When CuAgS2C2O6F6 in R3 is calculated with rVV10 (remark: doubtful: the cell and its end members may not have kept one structure), the alloy formation enthalpy from the R-3 parent compounds AgSCO3F3 and CuSCO3F3 is 1.996 meV/atom.